First-principles data

SiF on the Ru/Si-terminated CsCl-type RuSi(110) surface / rev-vdW-DF2 (remark: this method missed its lab check) / formation energy referenced to gas-phase HF, SiH4 and H2: -1.82 eV
the aqueous cleavage of the Si-O bond of Si(OH)2F-OSiH3 (a cluster model of SiO2) by H2SO4, 3 further explicit waters, etchant at 1 mol/L, its parts already together, associative path / LC-ωPBE-D3(BJ)/SMD//B3LYP-D4 (remark: this method missed its lab check) / maximum Gibbs energy rise from the reactants or any minimum to a later transition state at 25 °C: 71.7 kJ mol⁻¹ / log10 of the Eyring rate constant per bond (s⁻¹) at 25 °C and 1 M preassociated etchant: 0.2
step Al(CH3CH(CH2)CH3)Br2* → AlBr2* + CH3CH(CH2)CH3* on the Al/Sc-terminated Al3Sc(111) surface / rev-vdW-DF2 / d(Al–C) at the transition state for the bond being cleaved: 2.79 Å / ν_imag of the transition state (magnitude, slab frozen): 121 cm⁻¹ / net Bader charge of the adsorbate at the transition state: -1.30 e / ΔZPE‡ (forward): -0.01 eV
amorphous InGaZnO4, O atom (neighbours Ga at 1.83 Å (which has 4 O), Zn at 1.87 Å (4 O), Zn at 2.05 Å (5 O), Zn at 2.24 Å (5 O); 3.67 Å from the defect) at an O vacancy holding one H (charge -1; as H on metal; the missing O was bonded to 2 In and 1 Zn; nearest metals In at 2.0 Å, In at 2.1 Å, Zn at 2.4 Å, Ga at 2.8 Å and Ga at 2.9 Å) / LAK ΔSCF on r²SCAN geometries (remark: not checked against measurements; a learned potential made the glass; metals trap two of the electrons, and in HSE06 such forms are almost never as stable as charge +1; without the cell's charged background, about 0.2 eV higher per unit of positive charge) / oxygen 1s core-level binding energy minus its mean value in the film without defects: -0.24 eV
substitutional Hf at a lattice site 3.9 Å below the stepped Ru(10-15) surface / r²SCAN+rVV10 on rescaled rev-vdW-DF2 geometries (remark: the same calculation in rev-vdW-DF2 missed its lab check on pure metals) / substitution energy of Hf for Ru relative to bulk Hf and bulk Ru: -1.00 eV
RuAl (space group Pm-3m, No. 221), Ar_i defect, under 1 bar of Ar, if no compound forms / r²SCAN+rVV10 on rescaled r²SCAN geometries (remark: not checked against measurements; the small cell strains the interstitial, raising its energy) / log10 of the equilibrium concentration of dissolved Ar in atoms per host atom at 100 °C: -162.8 / log10 of the equilibrium concentration of dissolved Ar in atoms per host atom at 400 °C: -93.0 / log10 of the equilibrium concentration of dissolved Ar in atoms per host atom at 800 °C: -60.7
3C-SiC (F-43m) with Sb on 3.7% of the Si sites (1.8×10²¹ cm⁻³), periodic array of neutral dopants, at the undoped r2SCAN lattice, no spin-orbit coupling / HSE06 on r²SCAN geometries (remark: this method missed its lab check) / m*e,opt of the undoped host in the RBA at matched carrier density: 0.371 m_0 / unscreened plasma frequency ħω_p (rigid-band model of the undoped host, same electron density): 2.58 eV
monoclinic HfO2(-111) hydroxylated to 2.3 bridged and 2.3 terminal OH groups/nm², N atom (in C6H6N; bonded to H and C, and to Hf of the surface; accepting an H bond from O) of the adsorbed product of the step OH* + aniline → NHPh* + H2O, coverage 0.76 per nm² / r²SCAN ΔSCF on r²SCAN+rVV10 geometries (remark: not checked against measurements; the product may have lower forms) / ΔEB(N 1s) relative to N bound to 2 H and C in aniline vapor: -2.78 eV / initial-state part of the N 1s shift (relative to N bonded to 2 H and C in gaseous aniline): -0.68 eV / final-state (screening) part of the N 1s shift (relative to N bonded to 2 H and C in gaseous aniline): -2.10 eV